First-principles data

Cu5S4Se (R3m) / PET-MAD-S 1.6 (machine-learned potential) / lowest ω_opt(Γ) (< 0 if imaginary): 40.79 1/cm
FeCoPt (C2/m, #12) / MACE-MPA-0 (machine-learned potential) / lowest ω_opt(Γ) (< 0 if imaginary): 82.81 1/cm
hcp Mg (P63/mmc), -3.6% biaxial strain in the (11-20) plane, other dimensions held / DFT (PBE) / lowest ω_opt(Γ) (< 0 if imaginary): 133.2 1/cm
Lu3CoO6 (Cmc2_1, #36) / DFT (r2SCAN) / largest local spin magnetic moment μ_spin: 2.930 μ_B
ZrWC2 (P4/mmm, #123), on the lattice of ZrTaC2 / DFT (r2SCAN) / K_0: 252 GPa
tetragonal PbTiO3 (P4mm), at 7.5 GPa / DFT (PBEsol) / ε(0): 403.9; vs observed: PbTiO3 (P4mm) at ambient pressure: static permittivity = 200 (ceramic, approximate)
theta-tantalum nitride (P-6m2, #187), -1% biaxial strain in the (0001) plane / DFT (PBEsol) / strain perpendicular to the (0001) plane: 0.391 %
Re3MoO12 (P4/mmm, #123) / TPSS (remark: doubtful: it includes the strain energy of another functional's geometry) / formation enthalpy: -1.61 eV/atom